First-principles data

compound; space group; system; method; remark; result
MgCu4P2; -; film with its surfaces parallel to the (001) planes, slab thickness of about 9 Å, indexed in the ordered cell, Mg atoms nearest the surface replaced with Hg; PBEsol; -; "average nearest-neighbour interatomic distance 2.297 Å; thickness d from the bottommost to the topmost atom 8.428 Å; separation between a replacement atom and the closest atom in the rest of the thin film 2.481 Å"
La2Al2Ge (100) surface; Cmcm; 4.1 Å thick; r2SCAN; -; "average nearest-neighbour interatomic distance 2.785 Å; smallest interatomic separation 2.538 Å"
ScSe2; P-1; sheet, 3 layers; HSE06+D3; -; "average nearest-neighbour interatomic distance 2.547 Å; thickness d from the bottommost to the topmost atom 14.46 Å; avg. interlayer spacing 5.622 Å"
La2Pd2Au3; C2/m; (001) surface, 20.1 Å film; r2SCAN; -; "average nearest-neighbour interatomic distance 2.863 Å; vertical distance between the film's topmost and bottommost nuclei 19.36 Å; smallest interatomic separation 2.773 Å"
Ag4Zn5 (100) surface; I4/mmm; 4.1 Å thick; r2SCAN; -; "average nearest-neighbour interatomic distance 2.670 Å; vertical distance between the film's topmost and bottommost nuclei 2.828 Å; smallest interatomic separation 2.624 Å"
Y2OBr2; C2/m; two-dimensional crystal, thickness 1 layer; r2SCAN+D3(BJ); -; "average nearest-neighbour interatomic distance 2.488 Å; thickness d from the bottommost to the topmost atom 6.761 Å; a 3.889 Å; lattice parameter b 6.637 Å"
YFe4Ge2; -; (100) film, about 7 Å thick, with Sn for the outermost Ge; PBEsol; -; "average nearest-neighbour interatomic distance 2.391 Å; thickness d from the bottommost to the topmost atom 7.564 Å; separation between a replacement atom and the closest atom in the rest of the thin film 2.550 Å"
Sr2Ca2In2N (110) surface; I41/amd; 3.6 Å thick; r2SCAN; -; "average nearest-neighbour interatomic distance 2.415 Å; vertical distance between the film's topmost and bottommost nuclei 2.625 Å; smallest interatomic separation 2.217 Å"
Ag4CuIn (110) surface; P4/mmm; 4.2 Å thick; r2SCAN; -; "average nearest-neighbour interatomic distance 2.694 Å; vertical distance between the film's topmost and bottommost nuclei 3.404 Å; smallest interatomic separation 2.535 Å"
Ti5Ga3 (101) surface; I4/mcm; 6.6 Å thick; r2SCAN; -; "average nearest-neighbour interatomic distance 2.622 Å; vertical distance between the film's topmost and bottommost nuclei 5.442 Å; smallest interatomic separation 2.471 Å"
ScS (10-10) surface; P63/mmc; 9.2 Å thick; r2SCAN; -; "average nearest-neighbour interatomic distance 2.581 Å; vertical distance between the film's topmost and bottommost nuclei 8.242 Å; smallest interatomic separation 2.555 Å"
Sc4CoCu3 (110) surface; P4/mmm; 11.2 Å thick; PBEsol; -; "average nearest-neighbour interatomic distance 2.637 Å; vertical distance between the film's topmost and bottommost nuclei 9.121 Å; smallest interatomic separation 2.448 Å"
ScAuIn; -; film with its surfaces parallel to the (11-20) planes, ≈9 Å thick, In → Mg substitution at the outermost In sites; PBEsol; -; "average nearest-neighbour interatomic distance 2.765 Å; thickness d from the bottommost to the topmost atom 8.026 Å; separation between a replacement atom and the closest atom in the rest of the thin film 2.712 Å"
Rh5Ge2Si (100) surface; Pbam; 13.4 Å thick; r2SCAN; -; "average nearest-neighbour interatomic distance 2.417 Å; vertical distance between the film's topmost and bottommost nuclei 12.34 Å; smallest interatomic separation 2.322 Å"
Nb (001) surface; Cccm; 14.4 Å thick; r2SCAN; -; "average nearest-neighbour interatomic distance 2.750 Å; vertical distance between the film's topmost and bottommost nuclei 11.79 Å; smallest interatomic separation 2.714 Å"
MgZn3Se3Te (11-20) surface; R3m; 10.3 Å thick; HSE06; -; "average nearest-neighbour interatomic distance 2.467 Å; vertical distance between the film's topmost and bottommost nuclei 9.154 Å; smallest interatomic separation 2.391 Å"
CaPtAl2; R3m; (11-20) surface, 10.8 Å film; r2SCAN; -; "average nearest-neighbour interatomic distance 2.602 Å; vertical distance between the film's topmost and bottommost nuclei 9.052 Å; smallest interatomic separation 2.453 Å"
InSiS3; C2/m; two-dimensional crystal, thickness 1 layer; r2SCAN+D3(BJ); -; "average nearest-neighbour interatomic distance 2.214 Å; thickness d from the bottommost to the topmost atom 8.654 Å; a 3.518 Å; lattice parameter b 11.81 Å"
Sr3CaZn2; -; film with its surfaces parallel to the (110) planes, ≈8 Å thick, Ca → Y substitution at the outermost Ca sites; PBEsol; -; "average nearest-neighbour interatomic distance 3.132 Å; thickness d from the bottommost to the topmost atom 5.828 Å; separation between a replacement atom and the closest atom in the rest of the thin film 2.859 Å"
HfNb2TiO8 (100) surface; Imm2; 10.1 Å thick; r2SCAN; -; "average nearest-neighbour interatomic distance 1.939 Å; vertical distance between the film's topmost and bottommost nuclei 9.281 Å; smallest interatomic separation 1.801 Å"
RbLiWO4 (100) surface; I-4; 14.4 Å thick; HSE06; -; "average nearest-neighbour interatomic distance 1.943 Å; vertical distance between the film's topmost and bottommost nuclei 13.71 Å; smallest interatomic separation 1.747 Å"
TiMoSi4 (110) surface; C2/m; 10.1 Å thick; r2SCAN; -; "average nearest-neighbour interatomic distance 2.450 Å; vertical distance between the film's topmost and bottommost nuclei 8.979 Å; smallest interatomic separation 2.367 Å"
Y2ScAlO6 (010) surface; P21/c; 5.5 Å thick; HSE06; -; "average nearest-neighbour interatomic distance 1.939 Å; vertical distance between the film's topmost and bottommost nuclei 4.612 Å; smallest interatomic separation 1.800 Å"
Pb2OF2 (100) surface; P42/nmc; 12.3 Å thick; HSE06; -; "average nearest-neighbour interatomic distance 2.310 Å; vertical distance between the film's topmost and bottommost nuclei 12.38 Å; smallest interatomic separation 2.220 Å"
MgY2Au (110) surface; P4/mmm; 5.2 Å thick; r2SCAN; -; "average nearest-neighbour interatomic distance 2.962 Å; vertical distance between the film's topmost and bottommost nuclei 2.563 Å; smallest interatomic separation 2.878 Å"
Zr3RhGa5 (10-10) surface; P-62m; 17.2 Å thick; r2SCAN; -; "average nearest-neighbour interatomic distance 2.611 Å; vertical distance between the film's topmost and bottommost nuclei 15.86 Å; smallest interatomic separation 2.523 Å"
HfMnO4 (010) surface; P2/c; 15.4 Å thick; HSE06; not the ground state; "average nearest-neighbour interatomic distance 1.879 Å; vertical distance between the film's topmost and bottommost nuclei 14.61 Å; smallest interatomic separation 1.797 Å"
La4In3; R-3; (10-10) surface, 8.4 Å film; r2SCAN; -; "average nearest-neighbour interatomic distance 3.263 Å; vertical distance between the film's topmost and bottommost nuclei 7.710 Å; smallest interatomic separation 3.081 Å"
NbNi2Zn3 (101) surface; P4/mmm; 10.9 Å thick; r2SCAN; -; "average nearest-neighbour interatomic distance 2.488 Å; vertical distance between the film's topmost and bottommost nuclei 9.844 Å; smallest interatomic separation 2.361 Å"
TaRh3 (0001) surface; P63/mmc; 4.4 Å thick; r2SCAN; -; "average nearest-neighbour interatomic distance 2.523 Å; vertical distance between the film's topmost and bottommost nuclei 2.162 Å; smallest interatomic separation 2.523 Å"
Rh2In9 (001) surface; P21/c; 9.7 Å thick; r2SCAN; -; "average nearest-neighbour interatomic distance 2.702 Å; vertical distance between the film's topmost and bottommost nuclei 9.754 Å; smallest interatomic separation 2.616 Å"
AuAg8 (100) surface; I4/mmm; 17.2 Å thick; r2SCAN; -; "average nearest-neighbour interatomic distance 2.856 Å; vertical distance between the film's topmost and bottommost nuclei 15.75 Å; smallest interatomic separation 2.819 Å"